First-principles data

| Crystal | Symmetry | Functional | Formation energy [eV per atom] | expt. |
|---|---|---|---|---|
| CdAl<sub>2</sub>GeAs<sub>4</sub> | I-42m, no. 121 | r2SCAN meta-GGA | -0.38 | - |
| CuNbO<sub>3</sub> | P-1, no. 2 | r2SCAN+U | -2.25 | - |
| Co<sub>12</sub>Ni<sub>12</sub>IrAu<sub>8</sub> | P-3, no. 147 | r2SCAN meta-GGA | 0.08 | - |
| Rb3La2AuS4 | P21/c | r2SCANh | -1.82 | - |
| Li10Mg(PO4)4 | Pm | HSE06 hybrid DFT | -2.51 | - |
| Zr<sub>4</sub>Pt<sub>13</sub>Au<sub>3</sub> | P-3m1, no. 164 | GGA-PBEsol | -0.82 | - |
| Cs<sub>2</sub>Rh<sub>2</sub>Cu<sub>4</sub>P<sub>5</sub> | I4/mmm, no. 139 | r2SCAN meta-GGA | -0.47 | - |
| Li3ScO3 | R-3 | r2SCAN+rVV10 | -2.69 | - |
| La<sub>3</sub>AlTe<sub>6</sub> | P2<sub>1</sub>2<sub>1</sub>2, no. 18 | r2SCAN meta-GGA | -1.54 | - |
| Pr<sub>4</sub>Ni<sub>25</sub> | R-3m, no. 166 | r2SCAN meta-GGA | -0.14 | - |
| ReGe<sub>2</sub> | I4/mmm, no. 139 | r2SCAN meta-GGA | 0.28 | ReGe2 (phase not stated): formation enthalpy -8.37 kJ/mol, or -0.0289 eV/atom (vapor-tension measurements) |
| La<sub>6</sub>Sc<sub>4</sub>Al<sub>5</sub>SiO<sub>23</sub>N | C2, no. 5 | HSE06 hybrid DFT | -3.40 | - |
| MnSc<sub>2</sub>O<sub>4</sub> | Cmcm, no. 63 | r2SCAN+U | -3.31 | - |
| GaAl<sub>2</sub>Si<sub>2</sub>As<sub>3</sub> | Pmn2<sub>1</sub>, no. 31 | r2SCAN meta-GGA | -0.38 | - |
| Sc<sub>2</sub>CBr | P6<sub>3</sub>/mmc, no. 194 | r2SCAN meta-GGA | -1.19 | - |
| TaPtAl | F-43m, no. 216 | r2SCAN meta-GGA | -0.78 | - |
| Mg<sub>3</sub>Co<sub>2</sub> | P4/mbm, no. 127 | r2SCAN meta-GGA | 0.22 | - |
| Mg<sub>12</sub>Zn<sub>2</sub>AlMoTe<sub>16</sub> | I-42m, no. 121 | r2SCAN+rVV10 | -0.78 | - |
| ordered In<sub>0.25</sub>Al<sub>0.75</sub>Sb | Pmn2<sub>1</sub>, no. 31 | r2SCAN+rVV10 | -0.22 | - |
| Ti | P6/mmm, no. 191 | GGA-PBEsol | 0.00 | - |
| BaB2O4 | R-3 | r2SCAN meta-GGA | -2.89 | - |
| Na3LiO2 | P-1 | r2SCAN meta-GGA | -1.47 | - |
| ordered Mg<sub>0.5</sub>Cd<sub>0.5</sub>SnAs<sub>2</sub> | I-4, no. 82 | r2SCAN meta-GGA | -0.31 | - |
| NdRu2P2 | I4/mmm | r2SCAN meta-GGA | -1.12 | - |
| FeAlSi | I4mm, no. 107 | r2SCAN meta-GGA | -0.23 | - |
| Rh<sub>2</sub>AlGe<sub>2</sub> | P-3m1, no. 164 | r2SCAN meta-GGA | -0.56 | - |
| PbIn16Se7S16 | C2 | HSE06 hybrid DFT | -0.61 | - |
| AgGa<sub>3</sub>V<sub>2</sub>O<sub>10</sub> | R-3m, no. 166 | r2SCAN+rVV10 | -2.04 | - |
| Sc<sub>3</sub>CoGa<sub>2</sub> | P4/mmm, no. 123 | r2SCAN meta-GGA | -0.57 | - |
| MgTi3C2N2 | R-3m | r2SCAN meta-GGA | -1.27 | - |
| NaInGeO<sub>4</sub> | Pnma, no. 62 | r2SCAN meta-GGA | -1.93 | - |
| Sr2La4Cu4O13 | Cmmm | r2SCAN meta-GGA | -2.46 | - |